FeClBr, sheet by GGA-PBEsol → net magnetic moment 1.3 μB/atom
ordered Hf₀.₅Ti₀.₅NbO₄ (Cmm2), biaxially strained by +4.5% in the (010) plane, cell otherwise fixed by LAK → net magnetic moment 0.2 μB/atom
CrFeHgZn (P4mm), at 4 GPa by RPBE (remark: not the ground state; doubtful: it relaxed to a cell whose proportions differ from the given one's by over 8%) → net magnetic moment 1.6 μB/atom
MnNi3 (Pm-3m) by LDA → net magnetic moment 1.0 μB/atom; vs lab value: saturation moment per atom 1.02 μB (atomically ordered)
Ga₃Co₂Gd (Cmcm) by PBE+U → net magnetic moment 1.2 μB/atom
FeCoMnNi (Pmmm), on the lattice of FeCoPtNi by LDA → net magnetic moment 1.3 μB/atom; vs lab value: unstrained FeCoMnNi (fcc, Fm-3m): saturation moment per atom 0.19 μB (as-cast, not at 0 K)
RuHfBa₂O₆ (P4/mmm), +1.6% (001) biaxial strain by GGA-PBEsol (remark: not the ground state) → net magnetic moment 0.2 μB/atom
1T-VTe₂ (P3̄m1) by LDA (VWN) → net magnetic moment 0.0 μB/atom
spinel GeFe₂O₄, under 3 GPa pressure by GGA-PBEsol → net magnetic moment 1.1 μB/atom
CsCo2F7 (Cmmm) by PBE+U → net magnetic moment 0.0 μB/atom
TiSiCSn (Pmm2) by r²SCAN → net magnetic moment 0.4 μB/atom
Co₄Ni₃ (I4/mmm) by SCAN → net magnetic moment 1.3 μB/atom
VWS₃Te (P3m1), with the lattice vectors of WMoS₃Te by r²SCAN+rVV10 → net magnetic moment 0.1 μB/atom
TlInCo₄ (P6̄m2), under 6 GPa pressure by LDA → net magnetic moment 0.6 μB/atom
CrVLi₂O₄ (C2/m) by LDA → net magnetic moment 0.0 μB/atom
FeRu (Pm3̄m) by GGA-PBE → net magnetic moment 1.5 μB/atom